Hf2Cr4Ge3C3 (C2/c)
functional: r²SCAN
average QTAIM charge of Hf: 1.81 e
average QTAIM charge of Cr: 1.03 e
average QTAIM charge of Ge: -0.82 e
average QTAIM charge of C: -1.76 e

Ag5VS4Cl2 (Amm2)
functional: r²SCAN
average volume per atom: 21.7 Å3/atom

C14H8N4S2 (P21/c)
functional: r²SCAN+rVV10
effective electron mass at 13° to the a* axis: 1.3 mₑ
electron effective mass along a direction 13° from [001]: 3.4 mₑ
electron mass parallel to the b-axis: 3.6 mₑ

Mn6O5F7 (P1)
functional: r²SCAN+U
C45: -14.6 GPa
C46: -14.4 GPa
C56: 17.0 GPa

Hf4Mo2C3As3 (C2/c)
functional: r²SCAN
N(EF) with SOC: 0.27 per eV per atom

potassium thiogallate (C2/c)
functional: r²SCAN shifted to the HSE06 gap
refractive index at 589 nm normal to the ab plane: 2.10
refractive index along the b axis at 589 nm: 2.12
refractive index at 589 nm for light polarized along a: 2.12

SrMg9Zn3 (C2/m)
functional: r²SCAN
number of electrons per f.u. not assigned to any atom: 0.53

LaCo2BC (Cmcm)
functional: r²SCAN
PDOS(EF) of lanthanum 5d orbitals per eV per atom of La: 0.33
PDOS(EF) of lanthanum 4f orbitals per eV per atom of La: 0.062
PDOS(EF) of cobalt 3d orbitals per eV per atom of Co: 0.95
PDOS(EF) of boron 2p orbitals per eV per atom of B: 0.29
PDOS(EF) of carbon 2p orbitals per eV per atom of C: 0.24

FeGe2 (P4/mmm)
functional: r²SCAN
average volume per atom: 15.3 Å3/atom

Li2MgVO4 (P2/m)
functional: r²SCAN+U
mh* along b: 1.6 mₑ
hole eff. mass (5° from [101]): 46 mₑ

La5FeZn2 (Pbam)
functional: r²SCAN
density of states at the Fermi level: 0.79 per eV per atom

NdCu9Sn4 (I4/mcm)
functional: r²SCAN
unscreened plasma frequency: 2.69 eV
root mean square (RMS) electron velocity on the Fermi surface: 4.58 ×10⁵ m/s
ρλ: 34.9 ×10⁻¹⁶ Ω m²
smallest intraband plasma frequency: 2.58 eV
ħω_p (max): 2.89 eV
resistivity–mean free path product along the best axis: 29.8 ×10⁻¹⁶ Ω m²